[r2SCAN on r2SCAN+rVV10 geometries] OH-terminated amorphous SiO2 (4.1 OH nm⁻²), O atom (in a molecule with no bond to the surface; bonded to H and C; donating an H bond to O) of intact adsorbed CF3COOH, coverage = 0.69/nm2 (remark: one small patch, and a learned potential made the glass; the surface is metastable, as it has a lower form): net Bader charge of the oxygen atom in the ground state = -1.24 e, final-state partial charge on O from Bader analysis, including the charge of the core hole = -0.91 e, adsorbate's uptake of Bader electrons in response to core ionisation (overstates the charge transfer) = 0.10
[r2SCAN on r2SCAN+rVV10 geometries] hydroxylated monoclinic HfO2(-111), with 2.3 terminal OH and 2.3 bridging OH per nm², surface O atom (bonded to 2 Hf, and to Hf of the adsorbate; 0.5 Å below the adsorbate-free surface's top heavy atom; one of 2 alike) beside the adsorbed product of the step O-H* + (O)2Hf(NEtMe)2* → (O)3Hf(NEtMe)* + HNEtMe (earlier: Hf(NEtMe)4 binds at O-H and loses NEtMe as HNEtMe, then the grafted group loses NEtMe as HNEtMe to another O-H), coverage 0.76 per nm² (remark: the product may have lower forms): net Bader charge of the oxygen atom in the ground state = -1.29 e, final-state partial charge on O from Bader analysis, including the charge of the core hole = -0.78 e, initial-state O 1s CLS range over like atoms (max − min) = 0.28 eV